First-principles data

cubic Ca3PBr3 (Pm-3m, cubic) / LDA / cell volume per atom 26.6 Å3/atom
orthorhombic Sc3As2S (Immm, orthorhombic), at 20 GPa / r²SCAN / cell volume per atom 16.8 Å3/atom